| Crystal | Symmetry | Method | Valence spin splitting [meV] | Valence spin splitting coefficient α [eV Å] | Conduction spin splitting [meV] | Conduction spin splitting coefficient α [eV Å] |
|---|---|---|---|---|---|---|
| C22H22O4 | #2 | r2SCAN + spin-orbit coupling | 0.00 | 0.00 | 0.00 | 0.00 |